1. HfZr₂TaSe₈ (#12): LDA density of states within about 0.4 eV of the Fermi level 0.326 states/eV per atom
2. Nb₅In (1 1 0) surface (#123), 4.8 Å thin film: r²SCAN surface energy 2.0 J/m²
3. Mg₂Cd₂HgSeTe₄ (#8): PBEsol bulk modulus 40 GPa
4. RbLiSe (1 0 0) surface (#129), 11.4 Å thin film: LDA (remark: doubtful: it includes the strain energy of another functional's geometry) surface energy 0.4 J/m²
5. Pb₄AsI₅ (0 1 0) surface (#12), 8.9 Å thin film: LAK calculated smallest direct gap 1.749 eV
6. Ga₃AlPAs₃ (#156): HSE06 volume 22 Å³ per atom
7. stannite Cu2ZnSiTe4 (I-42m), Ag substituting for Si, 1 in 5: r²SCAN substitution energy 0.7 eV
8. RuO2 (P42/mnm), P substituting for Ru, 12.5% P: r²SCAN lattice constant a 4.454 Å, lattice constant c 3.034 Å, mean distance from the doped site to its 6 nearest neighbours 1.743 Å, change in volume per atom -3.469 %